First-principles data

Compound & Space group & System & Method & Remark & Result \\
\hline
the gas-phase ion-pair formation e⁻ + Ga(GeH3)Cl2 → GaCl2⁻ + GeH3⁺ + e⁻ & - & - & CCSD(T)//ωB97X-D3(BJ) & not checked against measurements & thermochemical threshold energy at 0 K 7.76 eV \\
ZrIn$_{3}$ & I4/mmm & cell and coordinates from the r²SCAN meta-GGA & r2SCAN meta-GGA & - & mean Fermi velocity 7.71 ×10⁵ m/s \\
HfZrO4 & Pc & F on O's site next to interstitial H, polar orthorhombic phase, Hf and Zr in alternate (001) planes, charge 0, at a 3-fold site of O, C1 symmetry, local vibrational mode: the highest of 3 & r2SCAN meta-GGA & - & harmonic wavenumber 1559 cm-1; harmonic wavenumber (96-site cell, one k-point) 1557 cm-1; harmonic wavenumber (D in place of the defect's H) 1113 cm-1 \\
neutral B atom interacting with a neutral Ar atom in vacuum & - & state: lowest found, energy reference: free atoms & scalar-relativistic CCSD(T) & not checked against measurements & interaction energy (0.7 Å apart) 115.2 eV; interaction energy (0.8 Å apart) 74.00 eV; interaction energy (0.9 Å apart) 46.68 eV; interaction energy (1 Å apart) 29.40 eV; interaction energy (1.1 Å apart) 18.71 eV; interaction energy (1.2 Å apart) 12.15 eV \\
amorphous In-Ga-Zn oxide (In:Ga:Zn = 1:3:6) & - & Zn atom (bonded to 4 O; 3.05 Å from the defect) at interstitial H (charge -1; as a hydroxyl; nearest metals Zn at 2.5 Å, Zn at 2.5 Å, Zn at 2.6 Å, Zn at 2.8 Å and Zn at 3.0 Å) & HSE06 on r2SCAN geometries & such values missed their lab check; a learned potential made the glass; it may ionize in a larger cell; metals trap two of the electrons, and in HSE06 such forms are almost never as stable as charge +1 & quadrupole coupling C_Q of ⁶⁷Zn -23.8 MHz \\
sublimation 2 Pr(C2H12B2N)3(s) → Pr2B12C12H72N6(g) (C2H12B2N has SMILES [BH3-][N+]([BH3-])(C)C) & - & polymeric chains, space group P21/c, 4 formula units in the primitive cell & PBE0-D4//rev-vdW-DF2 & the same calculation in rev-vdW-DF2 missed its lab check on differences between like compounds & static sublimation energy (no vibrations) 164.5 kJ/mol; sublimation enthalpy at 298 K (estimated as the static energy minus 2RT) 159.5 kJ/mol \\
2×1 reconstructed (100) face of silicon with one OH and one hydrogen per dimer in a same-side arrangement along the row, after 3.4 OH groups per square nanometer are swapped for fluorine & - & recoil ejection of F from the surface, topmost F, bonded to 1 surface Si atom, initial velocity along the outward normal, 1.18 nm² supercell, T = 0 K & HSE06 on r2SCAN geometries & the same calculation in r2SCAN missed its lab check on differences between elements' cohesive energies & frozen-atom removal energy (to take neutral F far away with every atom frozen) 5.70 eV \\
Ni substituting for Si at the Σ5 (210)[001] symmetric tilt grain boundary in fluorite NiSi2 & - & one antisite atom per 1.30 nm² & r2SCAN meta-GGA & not checked against measurements; the cut leaves faces that lie above the crystal's plain ones & Rice-Wang change in the work of separation per antisite atom (negative if embrittling) (antisite atom at its most stable site on either fracture surface) 0.99 eV; change in the work of separation per area (antisite atom at its most stable site on either fracture surface) 0.12 J/m²; free-surface segregation energy from a substitutional site in bulk NiSi2 (negative if bound) (antisite atom at its most stable site on either fracture surface) 0.78 eV \\
gaseous VO2(OH) & - & name: hydroxodioxovanadium & ωB97M-V//ωB97X-D3(BJ) & not checked against measurements & vertical electron affinity 2.24 eV; adiabatic electron affinity 2.61 eV \\
gas-phase oxygen transfer MoO2(acac)2 + CO → MoO(acac)2 + CO2 & - & acac: acetylacetonate & ωB97X-D3(BJ) & - & Mo-O distance (reacting bond in the first reactant) 1.67 Å; Mo-O Mayer bond order (reacting bond in the first reactant) 2.04; Hirshfeld charge on the Mo in the first reactant 0.93 e \\
Zn & P63/mmc & inclusion of four cubically stacked layers on (0001), both faces together & r2SCAN meta-GGA & not checked against measurements & fault energy 265 mJ/m²; fault energy before relaxation 275 mJ/m² \\
cubic diamond (carbon) & - & vacancy (VC), net charge -2, S = 1 spin state, roughly trigonal (C_3v) & DD-PBE0 on HSE06 geometries & such values missed their lab check; not corrected for spin contamination & zero-field splitting D (spin-spin part only) 3299 MHz; size of the zero-field splitting E (spin-spin part only) 0.00 MHz \\
the gas-phase dissociation ReO2(NMe2)⁻ → ReO(NMe2) + O⁻ & - & - & ωB97M-V//ωB97X-D3(BJ) & not checked against measurements & dissociation energy at 0 K 7.05 eV \\
H atom transfer from adsorbed HCN to the Si-terminated NbSi$_{2}$(10-12) surface, leaving CN* & - & - & optB88-vdW//rev-vdW-DF2 & the same calculation in rev-vdW-DF2 missed its lab check; the surface itself rearranges; the barrier may be far too high, as the path may not begin at the reactant's lowest pose & activation barrier from the adsorbed reactant 1.18 eV; energy of the transition state relative to the gas-phase reactant -0.94 eV \\
amorphous Al$_{2}$O$_{3}$ with 7.2×10¹⁴ OH/cm² & - & reaction O-H* + SiMe2(tBu)(NMe2) → O-SiMe2(tBu)* + HNMe2 (SiMe2(tBu)(NMe2) = (tert-butyl)(dimethylamino)dimethylsilane), cell footprint 1.11 nm² & ωB97M-V//r2SCAN+rVV10 & not checked against measurements; one patch of a glass that a learned potential made; the slab has a lower form & reaction energy (from the separated reactants to the adsorbed products) -1.49 eV; reaction energy (from the separated reactants to the separated products) -1.07 eV; desorption energy of the gaseous product 0.41 eV \\
bare Ge(100) slab with p(2×2) dimer buckling & - & N atom (in N2, which has no bond to the surface; bonded to N; one of 2 alike) of reacted N2O (split into N2 (with no bond to the surface) and O (on Ge)), 0.78 nm⁻² coverage & r2SCAN ΔSCF on r2SCAN+rVV10 geometries & not checked against measurements; other products may be lower; less sure, as electrons probably drifted into a level that the hole pulls down; a charge-transfer final state, so the main line may lie higher & core-level N 1s binding-energy shift (relative to N bonded to N in gaseous N2O) -2.90 eV; final-state (screening) part of the N 1s shift (relative to N bonded to N in gaseous N2O) -3.48 eV \\
Pt_4 on clean monoclinic HfO$_{2}$(-111) & - & most favorable adsorption geometry found, cluster unreacted with the surface & rev-vdW-DF2 & the same calculation in r2SCAN+rVV10 missed its lab check; the program warned about an electronic state & binding energy per atom against free atoms (positive if bound) 4.28 eV \\
amorphous Ta$_{2}$O$_{5}$ with 4.7×10¹⁴ OH/cm² & - & reaction [C2H5O]* + Ru(tmm)(CO)3 → [C2H5O]Ru(tmm)(CO)2* + CO (Ru(tmm)(CO)3 = tricarbonyl(trimethylenemethane)ruthenium) at a full inhibitor layer of ethanol (bound by EtOH + OH* → C2H5O* + H2O; 4.7 per nm²), supercell area 1.27 nm², p$_{gas}$ = 10 Pa & transition-state theory on optB88-vdW//r2SCAN+rVV10 & not checked against measurements; from a constrained structure, not a true saddle; one patch of a glass that a learned potential made; the slab has a lower form; the true top may be higher; with estimated vibrations & Arrhenius activation energy of the reaction from the adsorbed state (250 °C) 2.08 eV; log10 of the rate constant of the reaction from the adsorbed state in s⁻¹ (250 °C) -7.3; log10 of the reaction probability per collision (250 °C) -19.5 \\
ZrSiO4 & I41/amd & vacancy of O next to a vacancy of Zr, charge -2, atom: O with 1 Si at 1.59 Å and 1 Zr at 2.07 Å, 2.2 Å from the defect & r2SCAN ΔSCF & such values missed their lab check & core-level O 1s binding-energy shift (relative to the perfect crystal) -1.82 eV; initial-state part of the O 1s shift (relative to the perfect crystal) -1.85 eV; final-state (screening) part of the O 1s shift (relative to the perfect crystal) 0.03 eV \\
gaseous HfMe(NMe2)2⁺ & - & singlet, cation of: bis(dimethylamido)(methyl)hafnium & ωB97X-D3(BJ) & - & Hirshfeld charge on the Hf atom 1.01 e; Hirshfeld charge on the methyl ligand -0.11 e; Hirshfeld charge on each dimethylamido ligand 0.05 e \\
Al$_{3}$Zr (zirconium trialuminide) & I4/mmm & Co incorporated on the Al sublattice (CoAl), 4e sublattice of Al, Strukturbericht D0_23 & r2SCAN meta-GGA & not checked against measurements & formation energy relative to that of Co's most stable site (extreme Al-rich limit, where a native defect costs no energy) 1.20 eV; formation energy relative to that of Co's most stable site (extreme Zr-rich limit, where a native defect costs no energy) 0.37 eV; formation energy relative to that of Co's most stable site (chemical potentials midway between their two extremes) 0.37 eV \\
InGaZnO$_{4}$ (amorphous) & - & Zn atom (bonded to 4 O; 3.72 Å from the defect) at an O vacancy (charge 0; the missing O was bonded to 1 In, 1 Ga and 1 Zn; nearest metals Ga at 1.7 Å, Zn at 1.8 Å, In at 2.4 Å, Zn at 3.2 Å and In at 3.4 Å) & r2SCAN meta-GGA & such values missed their lab check; a learned potential made the glass & quadrupole coupling C_Q of ⁶⁷Zn 17.6 MHz; field-gradient asymmetry η 0.87 \\
SiMe3(NMe2) adsorbed on GaN(0001), with NH2 on three in four of the top Ga atoms and NH3 on the rest & - & molecularly adsorbed at 0.95 per nm² & HSE06-D3//r2SCAN+rVV10 & not checked against measurements; the slab has an unscreened polarization field & adsorption energy (negative if bound) -0.61 eV \\
monolayer Bi2Se3 on a polar monolayer of α-In2Se3 & - & 1×1 on 1×1 cells, the polar layer strained to fit, the polar layer's dipole away from Bi2Se3, which lies on its sixfold side & r2SCAN+rVV10 & not checked against measurements & valence band maximum relative to the vacuum above (at 0.19 of the way from Γ to K) -6.177 eV; share of the valence band maximum on layer 1 from the bottom 18 %; share of the valence band maximum on layer 2 from the bottom 82 %; conduction band minimum relative to the vacuum above (at Γ) -5.533 eV; share of the conduction band minimum on layer 1 from the bottom 89 %; share of the conduction band minimum on layer 2 from the bottom 11 % \\